Y3CuGeS7 (P63) by r²SCAN => one-dimensional r.m.s. amplitude of vibration of yttrium atoms at 0 K 0.041 Å, one-dimensional r.m.s. amplitude of vibration of copper atoms at 0 K 0.050 Å, one-dimensional r.m.s. amplitude of vibration of germanium atoms at 0 K 0.040 Å, one-dimensional r.m.s. amplitude of vibration of sulfur atoms at 0 K 0.051 Å
Sb2TeSe2 (#160) by r²SCAN and r²SCAN+rVV10 => static dielectric constant 128
Cu2CdSiTeS3 (Cm) by r²SCAN => temperature coefficient of the band gap at 300 K -0.42 meV/K, zero-point renormalisation (ZPR) of Eg -87 meV, total bandgap shift (zero-point + thermal) at 300 K -172 meV, thermal shift of the energy gap on going from 0 to 300 K -85 meV, mean optical dielectric constant 7.70
Ca(N3)2·2H2O (#14) by r²SCAN+rVV10 => vibrational Helmholtz free energy at 50 K 165 meV atom⁻¹, vibrational Helmholtz free energy at 100 K 164 meV atom⁻¹, vibrational Helmholtz free energy at 200 K 157 meV atom⁻¹, vibrational Helmholtz free energy at 298 K 144 meV atom⁻¹, vibrational Helmholtz free energy at 600 K 80 meV atom⁻¹, vibrational Helmholtz free energy at 1000 K -49 meV atom⁻¹